Simulation summary

With r2SCAN+DMFT on the frontier bands at 600 K, we obtain for Tm2Cr2O7 (space group I41/a) (bands: r2scan, kelvin: 600) (remark: 4f moments left out) a single-axis instantaneous local moment (frontier-band DMFT) of 1.99 Bohr magnetons.

Calculations on Sr7Ta4V2O21 (space group R32) (bands: r2scan, kelvin: 600) with r2SCAN+DMFT on the frontier bands at 600 K yield a single-axis instantaneous local moment (frontier-band DMFT) of 1.01 Bohr magnetons.